PBEsol on HSE06 geometries run on baddeleyite (zirconia), Mg_{Zr}-Nb_{Zr} pair, charge -2, spin 1/2, about C1 symmetry, nucleus: Mg with 6 O at 2.04 to 2.28 Å, part of the defect, 3.16 Å from the atom with the most spin (remark: the isotropic part lacks core polarization) finished: ²⁵Mg Fermi contact term a_iso = -1.29 MHz, anisotropic ²⁵Mg hyperfine coupling constant b (A∥ = a + 2b) = -0.14 MHz
RPBE//rev-vdW-DF2 run on dissociation of adsorbed AlH3F into adsorbed AlH2F and H on the Al/Ru-terminated RuAl(110) surface (remark: the barrier may be too low, as DFT didn't follow the whole path) finished: forward activation barrier from the adsorbed reactant = 0.08 eV
rev-vdW-DF2 on r2SCAN+rVV10 geometries run on a-As2Se3, one CO molecule, at one cell's bottleneck, centred 2.17 Å from the nearest atom of the undisturbed glass, closest contact C to Se 3.07 Å (remark: not checked against measurements; a learned potential made the glass) finished: overall permeation barrier along the optimal minimum-energy path (MEP) through the glass, referenced to the isolated gas species = 0.42 eV, migration barrier from the lowest-energy site to the highest saddle point on the most favorable path through the glass = 0.64 eV
PBEsol on r2SCAN geometries run on TiB2 (titanium diboride) (P6/mmm, no. 191), migration of the Ta interstitial (remark: not checked against measurements; may not be converged with the cell's size) finished: transition-state solution energy of Ta, highest saddle, vs. elemental bulk Ta = 15.07 eV
r2SCAN ΔSCF on HSE06 geometries run on a-ZrO2/a-Al2O3 stack, O atom (bonded to 1 Al at 1.77 Å and 2 Zr at 1.96 to 2.62 Å; 1.5 Å from the defect's centre; 0.3 Å into the amorphous ZrO2 from the interface) at an O vacancy (charge +2; 1.1 Å into the amorphous Al2O3 from the interface) in a stack (remark: atoms' shifts narrowly missed their lab check; one small model of the interface) finished: XPS binding-energy shift of O 1s from the same atom's defect-free value = 1.34 eV
DFT-r2SCAN run on amorphous In-Ga-Zn oxide (In:Ga:Zn = 3:1:1), In atom (bonded to 5 O; 3.37 Å from the defect) at interstitial H (charge -1; as H on metal; nearest metals Ga at 1.8 Å, In at 1.9 Å, Zn at 3.0 Å, In at 3.4 Å and In at 3.4 Å) (remark: such values missed their lab check, which had only other elements; a learned potential made the glass; usually not the lowest form at this charge) finished: quadrupole coupling constant C_Q of ¹¹⁵In = -65 MHz, EFG asymmetry parameter η = 0.56
HSE06 ΔSCF on r2SCAN+rVV10 geometries run on clean m-HfO2(001), F atom (bonded to 2 Hf of the surface; F-surface Hf 2.08 to 2.16 Å) of reacted hexafluorobutadiene (split into C4F4 (on Hf and O) and 2 × F (on Hf)), coverage 0.95 per nm² (remark: its lab check passed, but had no case like this; the surface is metastable, as it has a lower form; other products may be lower) finished: F 1s core-level binding energy (CLBE, from the surface's pre-adsorption vacuum level, aligned to one measured peak) = 690.18 eV
DFT-HSE06 run on wurtzite aluminum nitride, Cr_{Al} defect, charge 0, spin 3/2, about Cs symmetry, nucleus: Al with 4 N at 1.89 to 1.90 Å, 3.13 Å from the atom with the most spin (remark: the isotropic part lacks core polarization) finished: ²⁷Al Fermi contact coupling A_iso = 4.04 MHz, axial part b of the aluminum-27 hyperfine interaction (A∥ = A_iso + 2b) = 0.69 MHz
r2SCAN+rVV10 run on W(110) (clean), band of the skeletal bend at Si bonded to three C and three W (mixed with the W-C stretch of CH3 bonded to Si and W; symmetric W-Si stretch of Si bonded to three C and three W; one mode per cell) at the reacting site after the step SiMe3(NMe2) → SiMe3* + NMe2*, 1.1 nm² cell (remark: the product may have lower forms) finished: weight of the assigned motion in the band = 31 %
HSE06+D3(BJ) run on W_Hf near the amorphous HfO2/WS2 monolayer heterointerface, 2.2 Å into the amorphous HfO2 from interface 1, at a site bonded to 7 O (remark: one site in one model; one charge is only metastable; the defect moves or rebonds away from this site; not converged with the cell's size; its depth differs with its charge; this method missed its lab check; includes rebonding) finished: 1D configuration coordinate offset ΔQ, charge states +1/-1 = 25.8 amu^½ Å
LAK on r2SCAN geometries run on amorphous In-Ga-Zn-O (In:Ga:Zn = 2:1:3), O atom (bonded to 1 In, 1 Ga and 2 Zn at 1.85 to 2.26 Å), defect-free, quenched sample 6 (remark: such values missed their lab check; a learned potential made the glass; the sign means little, as η is near 1) finished: electric quadrupole coupling constant C_Q of the O-17 nucleus = 2.02 MHz
optB88-vdW//rev-vdW-DF2 run on AlH(CH3)2 coadsorbed with a pre-existing Cp adlayer (2.4 per nm²) on Al/Ni-terminated NiAl(110), 1.64 nm² cell (remark: the same calculation in rev-vdW-DF2 missed its lab check on clean surfaces; the layer rearranges into a higher form than its reference, and a lower one may exist; the search may have missed a lower arrangement of the layer; the clean surface's cell may differ in width) finished: shift in adsorption energy vs. the clean surface (positive if weaker) = -0.01 eV